Calculated properties

[r²SCAN with HSE06 band edges] K1 Pt2 S3 (space group R-3m, no. 166): p-type pinning energy E_pin(p) − E_VBM = 0.09 eV
[r²SCAN with HSE06 band edges] Cd1 Cu2 Se3 Si1 Te1 (space group Cm, no. 8): p-type pinning energy E_pin(p) − E_VBM = 0.03 eV, n-type Fermi-level limit below the conduction band edge = 0.61 eV
[r²SCAN with HSE06 band edges] rock salt CdS (space group Fm-3m, no. 225): p-type pinning energy E_pin(p) − E_VBM = 0.12 eV, n-type Fermi-level limit below the conduction band edge = -0.85 eV
[r²SCAN with HSE06 band edges] Cd1 Cu2 Ge1 S2 Te2 (space group C2, no. 5): p-type pinning energy E_pin(p) − E_VBM = 0.01 eV, n-type Fermi-level limit below the conduction band edge = 0.39 eV
[r²SCAN with HSE06 band edges] Lu2 Mo3 O12 (space group Pbcn, no. 60): p-type pinning energy E_pin(p) − E_VBM = 1.71 eV
[r²SCAN with HSE06 band edges] La3YO6 (space group Ia-3): p-type pinning energy E_pin(p) − E_VBM = 0.64 eV, n-type Fermi-level limit below the conduction band edge = -0.21 eV
[r²SCAN+rVV10 with HSE06 band edges] Mg1 Se1 Te1 Zn1 (space group R3m, no. 160): p-type pinning energy E_pin(p) − E_VBM = -0.36 eV, n-type Fermi-level limit below the conduction band edge = 0.26 eV
[r²SCAN+rVV10 with HSE06 band edges] Ag2SnTeS2 (space group Imm2): p-type pinning energy E_pin(p) − E_VBM = -0.19 eV
[r²SCAN with HSE06 band edges] As4 Be2 Si1 Sn1 (space group I-4, no. 82): p-type pinning energy E_pin(p) − E_VBM = -0.39 eV, n-type Fermi-level limit below the conduction band edge = 0.10 eV
[r²SCAN with HSE06 band edges] O6 Rh1 Sb1 Sr2 (space group P21/c, no. 14): p-type pinning energy E_pin(p) − E_VBM = 0.77 eV, n-type Fermi-level limit below the conduction band edge = 0.13 eV
[r²SCAN+rVV10 with HSE06 band edges] Cu2InAlTe4 (space group I-42m): p-type pinning energy E_pin(p) − E_VBM = -0.27 eV, n-type Fermi-level limit below the conduction band edge = 0.44 eV
[r²SCAN with HSE06 band edges] LaBiCu2O2S2 (space group P4mm) (remark: only lower bounds): p-type pinning energy E_pin(p) − E_VBM = -0.14 eV, n-type Fermi-level limit below the conduction band edge = 0.38 eV
[r²SCAN with HSE06 band edges] K1 Nb3 O8 (space group Cmcm, no. 63): p-type pinning energy E_pin(p) − E_VBM = 1.84 eV
[r²SCAN with HSE06 band edges] Sr2O(CN2) (space group R-3m): p-type pinning energy E_pin(p) − E_VBM = 1.52 eV, n-type Fermi-level limit below the conduction band edge = 0.69 eV
[r²SCAN with HSE06 band edges] Ag2Al2TeS3 (space group C2): p-type pinning energy E_pin(p) − E_VBM = 0.29 eV, n-type Fermi-level limit below the conduction band edge = 0.95 eV
[r²SCAN+rVV10 with HSE06 band edges] C10H12CdN4O4 (space group P-1, no. 2): p-type pinning energy E_pin(p) − E_VBM = 1.97 eV
[r²SCAN with HSE06 band edges] La2Ta3O8S2 (space group Pnnm) (remark: only lower bounds): p-type pinning energy E_pin(p) − E_VBM = 0.26 eV, n-type Fermi-level limit below the conduction band edge = 0.14 eV
[r²SCAN with HSE06 band edges] half-Heusler ScAuSn (space group F-43m): p-type pinning energy E_pin(p) − E_VBM = -1.09 eV, n-type Fermi-level limit below the conduction band edge = -0.61 eV
[r²SCAN with HSE06 band edges] ordered Mg0.25Cd0.75O (space group P-43m, no. 215): p-type pinning energy E_pin(p) − E_VBM = 0.46 eV, n-type Fermi-level limit below the conduction band edge = -2.43 eV
[r²SCAN with HSE06 band edges] Y5ScN6 (space group C2/m): p-type pinning energy E_pin(p) − E_VBM = 0.21 eV, n-type Fermi-level limit below the conduction band edge = -2.24 eV
[r²SCAN with HSE06 band edges] O5 Ta2 (space group Cm, no. 8): p-type pinning energy E_pin(p) − E_VBM = 1.86 eV, n-type Fermi-level limit below the conduction band edge = 1.38 eV
[r²SCAN with HSE06 band edges] Ba2 O16 Zr7 (space group R-3, no. 148): p-type pinning energy E_pin(p) − E_VBM = 1.72 eV, n-type Fermi-level limit below the conduction band edge = 0.50 eV
[r²SCAN+rVV10 with HSE06 band edges] Cu(C4H4N2)(SCN) (space group P21, no. 4): p-type pinning energy E_pin(p) − E_VBM = -0.04 eV, n-type Fermi-level limit below the conduction band edge = 1.29 eV
[r²SCAN with HSE06 band edges] MgMoO4·H2O (space group P-1) (remark: only lower bounds): p-type pinning energy E_pin(p) − E_VBM = 1.94 eV
[r²SCAN with HSE06 band edges] Cu6 Se8 Sn1 W1 (space group F-43m, no. 216): p-type pinning energy E_pin(p) − E_VBM = -0.41 eV, n-type Fermi-level limit below the conduction band edge = -0.30 eV
[r²SCAN+rVV10 with HSE06 band edges] ordered Cd0.5Zn0.5Te (space group I-42d, no. 122): p-type pinning energy E_pin(p) − E_VBM = -0.47 eV, n-type Fermi-level limit below the conduction band edge = 0.08 eV
[r²SCAN+rVV10 with HSE06 band edges] K1 Na1 Te1 (space group Pnma, no. 62): p-type pinning energy E_pin(p) − E_VBM = -0.26 eV, n-type Fermi-level limit below the conduction band edge = -0.29 eV
[r²SCAN+rVV10 with HSE06 band edges] As1 S3 Sc1 (space group Pnma, no. 62): p-type pinning energy E_pin(p) − E_VBM = 0.46 eV, n-type Fermi-level limit below the conduction band edge = -0.07 eV
[r²SCAN with HSE06 band edges] double perovskite Sr2NdTaO6: p-type pinning energy E_pin(p) − E_VBM = 1.71 eV, n-type Fermi-level limit below the conduction band edge = 0.90 eV
[r²SCAN with HSE06 band edges] Sr(NO3)2 (space group Pa-3) (remark: only lower bounds): p-type pinning energy E_pin(p) − E_VBM = 2.57 eV, n-type Fermi-level limit below the conduction band edge = 0.39 eV
[r²SCAN with HSE06 band edges] Li1 N3 (space group C2/m, no. 12) (remark: only lower bounds): p-type pinning energy E_pin(p) − E_VBM = 2.80 eV, n-type Fermi-level limit below the conduction band edge = 0.82 eV
[r²SCAN with HSE06 band edges] R-Nb2O5 (space group C2/m, no. 12): p-type pinning energy E_pin(p) − E_VBM = 1.64 eV, n-type Fermi-level limit below the conduction band edge = 0.22 eV